First-principles data

We ran r2SCAN meta-GGA on Mo2Cr3Si [P63/mmc, hexagonal] (remark: the magnetic order is undecided) and found that its total magnetic moment per atom is 0.0 μB per atom.

When Ni3Tl2S2 [P63mc, hexagonal] is calculated with r2SCAN meta-GGA, the total magnetic moment per atom is 0.0 μB per atom.

We ran r2SCAN meta-GGA on NbVW2 [Fm-3m] and found that its total magnetic moment per atom is 0.0 μB per atom.

We ran r2SCAN+rVV10 on (CNCl)4(CCl4) [I-4, tetragonal] and found that its total magnetic moment per atom is 0.0 μB per atom.

We ran r2SCAN+rVV10 on ReCl4 [Cmce, orthorhombic] and found that its total magnetic moment per atom is 0.0 μB per atom.

We ran r2SCAN meta-GGA on LuNi2Al3 [P6/mmm] and found that its total magnetic moment per atom is 0.0 μB per atom.

When AgZnVO4 [Pc] is calculated with r2SCAN meta-GGA, the total magnetic moment per atom is 0.0 μB per atom.

We ran r2SCAN meta-GGA on LiNdS2 [Pmma] (remark: 4f moments left out) and found that its total magnetic moment per atom is 0.0 μB per atom.

When BaLaPt2 [Fm-3m, cubic] is calculated with DFT (PBE), the total magnetic moment per atom is 0.0 μB per atom.

We ran r2SCAN meta-GGA on SrBe2P2 [P-3m1, trigonal] and found that its total magnetic moment per atom is 0.0 μB per atom.

We ran r2SCAN+D4 on NH2Se3Br2 [P-1, triclinic] and found that its total magnetic moment per atom is 0.0 μB per atom.

When ordered Ge0.25Si0.75C [Pmn21, orthorhombic] is calculated with DFT (PBE), the total magnetic moment per atom is 0.0 μB per atom.

When CaVS2 [R-3m, rhombohedral] is calculated with r2SCAN meta-GGA, the total magnetic moment per atom is 0.0 μB per atom.

When U2Si [P-3m1, trigonal] is calculated with r2SCAN meta-GGA (remark: the magnetic order is undecided), the total magnetic moment per atom is 0.0 μB per atom.

We ran r2SCAN+U on Ba3FeO4 [R-3c, rhombohedral] and found that its total magnetic moment per atom is 0.0 μB per atom.

When K3CrF6 [Fm-3m, cubic] is calculated with r2SCAN+U, the total magnetic moment per atom is 0.3 μB per atom.

We ran r2SCAN+rVV10 on RbKAu2Te2 [P-3m1] and found that its total magnetic moment per atom is 0.0 μB per atom.

When ordered CuIn0.5Ga0.5S2 [I-4, tetragonal] is calculated with r2SCAN meta-GGA, the total magnetic moment per atom is 0.0 μB per atom.

When TmPt5 [F-43m, cubic] is calculated with r2SCAN meta-GGA (remark: 4f moments left out), the total magnetic moment per atom is 0.0 μB per atom.

When antifluorite Be2B [Fm-3m, cubic] is calculated with r2SCAN meta-GGA, the total magnetic moment per atom is 0.0 μB per atom.

We ran r2SCANh on BaCu2Se2 [I4/mmm] and found that its total magnetic moment per atom is 0.0 μB per atom.

We ran DFT (PBE) on B20 CoSi and found that its total magnetic moment per atom is 0.0 μB per atom.

We ran r2SCAN meta-GGA on CuFe5O8 [R-3m, rhombohedral] and found that its total magnetic moment per atom is 0.4 μB per atom. Experiment gives Cu0.5Fe2.5O4 (alloy, spinel, Fd-3m) a saturation moment per atom of 0.723 μB (polycrystal, quenched from 1150 °C).

When Ba3WB2O9 [Cm, monoclinic] is calculated with r2SCAN meta-GGA, the total magnetic moment per atom is 0.0 μB per atom.